DFT results

NHNH adsorbed on Mo(321) by RPBE//rev-vdW-DF2 (remark: the same calculation in rev-vdW-DF2 missed its lab check) => adsorption energy (negative if bound) -2.68 eV, formation energy (against NH3(g) and H2(g)) 0.58 eV
Br$_{2}$ on amorphous Al$_{2}$O$_{3}$ with 7.2 OH/nm², coverage 0.90 per nm², intact by ωB97M-V//r²SCAN+rVV10 (remark: not checked against measurements; one small patch, and a learned potential made the glass; the surface is metastable, as it has a lower form; a bond of the surface opens) => adsorption energy (negative if bound) -0.76 eV
tBuSH adsorbed on α-cristobalite SiO2(101) with 4.9 single silanols per nm², coverage 0.61 per nm², intact by rev-vdW-DF2//r²SCAN+rVV10 (remark: the same calculation in r2SCAN+rVV10 missed its lab check) => adsorption energy (negative if bound) -0.59 eV
HfCp(NMe2)3 adsorbed on bare Si(100), with buckled dimers (p(2×2)), coverage 0.85 per nm², intact by rev-vdW-DF2//r²SCAN+rVV10 (remark: the same calculation in r2SCAN+rVV10 missed its lab check; partly dissociated, with a bond stretched by over 18%) => adsorption energy (negative if bound) -2.90 eV
Ta(OEt)5 adsorbed on bare Cu(111), coverage 0.67 per nm², intact by vdW-DF2 (remark: the same calculation in r2SCAN+rVV10 missed its lab check; counts from the monomer, though the vapour can be largely dimers) => adsorption energy (negative if bound) -0.84 eV
SiH4 adsorbed on Si-terminated tetragonal MoSi2(112) precovered with 19.4 Mo per nm², 1.24 nm² cell by rev-vdW-DF2 (remark: this method missed its lab check on clean surfaces; the surface itself rearranges; it may split as it lands) => adsorption energy (negative if bound) -2.49 eV
acetic acid adsorbed on amorphous HfO2 with 6.7 F per nm², coverage 0.84 per nm², intact by RPA@PBEsol//r²SCAN+rVV10 (remark: not checked against measurements; one small patch, and a learned potential made the glass; the surface is metastable, as it has a lower form; at best metastable, as a reacted form is lower in r2SCAN+rVV10; a bond of the surface opens) => adsorption energy (negative if bound) -1.46 eV
benzaldehyde adsorbed on 4H-SiC(0001), with one OH on each top Si atom, coverage 1.02 per nm², intact by rev-vdW-DF2//r²SCAN+rVV10 (remark: not checked against measurements; an idealized termination) => adsorption energy (negative if bound) -0.52 eV
aniline adsorbed on bare AlN(10-10), coverage 1.08 per nm², intact by r²SCAN+rVV10 (remark: not checked against measurements) => adsorption energy (negative if bound) -2.33 eV
1,2,4-triazole adsorbed on amorphous Si3N4 with 4.3 NH2 and 4.3 NH per nm², coverage 0.86 per nm², intact by r²SCAN+rVV10 (remark: not checked against measurements; one small patch, and a learned potential made the glass; the surface is metastable, as it has a lower form) => adsorption energy (negative if bound) -1.09 eV
EtSH adsorbed on hydroxylated monoclinic ZrO2(-111), with 4.5 bridging OH per nm², coverage 0.75 per nm², intact by HSE06-D3//r²SCAN+rVV10 (remark: not checked against measurements; at best metastable, as a reacted form is lower in r2SCAN+rVV10) => adsorption energy (negative if bound) -1.05 eV
TiCl4 adsorbed on Ge(100)-(2×1), with one OH and one H on each dimer, and every OH on the same side of the row, coverage 0.78 per nm², intact by RPA+rSE@PBEsol//r²SCAN+rVV10 (remark: not checked against measurements) => adsorption energy (negative if bound) -1.43 eV
Ni(PF3)4 adsorbed on Ni/Si-terminated NiSi(111) by RPBE//rev-vdW-DF2 (remark: the same calculation in rev-vdW-DF2 missed its lab check) => adsorption energy (negative if bound) 0.25 eV, formation energy (against Ni(s), HF(g), PH3(g) and H2(g)) -5.26 eV
cyclo[C(CH(CH$_{3}$)$_{2}$)CH$_{2}$CH$_{2}$C(CH$_{3}$)CHCH]/Ru(10$\bar{1}$1) adsorption system by rev-vdW-DF2 (remark: this method missed its lab check; some starts fell apart, so it may be short-lived) => adsorption energy (negative if bound) -2.93 eV, formation energy (against CH4(g) and H2(g)) 5.74 eV
Ir(MeCp)(chd) adsorbed on Ir(211), chd: 1,3-cyclohexadiene by rev-vdW-DF2 (remark: this method missed its lab check; some starts fell apart, so it may be short-lived) => adsorption energy (negative if bound) -4.90 eV, formation energy (against Ir(s), CH4(g) and H2(g)) 8.67 eV
AlHCl$_{2}$ adsorbate on Ni(111) by rev-vdW-DF2 (remark: this method missed its lab check; some starts fell apart, so it may be short-lived) => adsorption energy (negative if bound) -1.73 eV, formation energy (against Al(s), HCl(g) and H2(g)) -3.40 eV